Computed values

* rhombohedral Zn<sub>4</sub>GeSiS<sub>4</sub> in R3m: DFT-r2SCAN ρ<sub>calc</sub> 4.05 g/cm3, energy relative to the most stable decomposition products 79 meV atom⁻¹, energy of cohesion 3.33 eV atom⁻¹
* beta-gold monoselenide: HSE06 with spin-orbit coupling signed inversion gap at the HSE06 level (positive if normal, negative if inverted) 1.21 eV, E<sub>g</sub> (HSE06+SOC) 0.00 eV, topological gap (HSE06) 0.00 eV
* monoclinic ordered SnTe<sub>0.5</sub>Se<sub>0.5</sub> in P2<sub>1</sub>, temperature: 600, bands: hse06, carriers: electrons, doping: 19: phonons at Γ and the response to a field (r2SCAN+rVV10) low-frequency dielectric constant used as input to AMSET 35.4, effective polar optical phonon energy 18 meV
* orthorhombic AuK<sub>2</sub>P in Cmcm: DFT-r2SCAN magnetic moment 0.0 μ_B/atom
* monoclinic ordered Zr<sub>0.25</sub>Ti<sub>0.75</sub>O<sub>2</sub> in P2/c, gap: HSE06, wavelength: 589, thickness: 500: an independent-particle absorption spectrum (r2SCAN, shifted to HSE06's gap) calculated absorption onset offset E<sub>onset</sub> − E<sub>g</sub> 0.15 eV, n(589 nm) 2.39, refractive-index anisotropy at 589 nm 0.180
* tetragonal V<sub>3</sub>Zn<sub>2</sub>Ag<sub>2</sub>YO<sub>12</sub> in I4<sub>1</sub>/acd, temperature: 300: Boltzmann equation in r2SCAN Tr(κ<sub>L</sub>)/3 (r2SCAN, T = 300 K) 1.42 W m⁻¹ K⁻¹, lowest principal lattice thermal conductivity at 300 K from the phonon Boltzmann equation with r2SCAN force constants 1.29 W m⁻¹ K⁻¹, lattice thermal conductivity anisotropy ratio κ<sub>max</sub>/κ<sub>min</sub> at 300 K (BTE, r2SCAN) 1.29, mode-averaged phonon linewidth normalized by frequency at 300 K with the r2SCAN meta-GGA 5.0 %, r2SCAN BTE coherent share of κ<sub>lat</sub> at 300 K 53.24 %
* tetragonal Ta<sub>4</sub>N<sub>5</sub> in I4/m: DFT-r2SCAN average volume per atom 11 Å^3/atom
* cubic Bi<sub>2</sub>La<sub>2</sub>O<sub>7</sub> in Fd-3m: DFT-r2SCAN minimum plasma frequency over polarization directions 1.65 eV, middle principal plasma frequency normalised by the highest 1, total solar absorptance of a smooth, flat surface 80 %, visible light transmittance of a film 10 nm thick 83 %, quasi-static Q<sub>LSPR</sub> (−ε<sub>1</sub>/ε<sub>2</sub>) at 633 nm 0.00, reflectance R at λ = 633 nm 16 %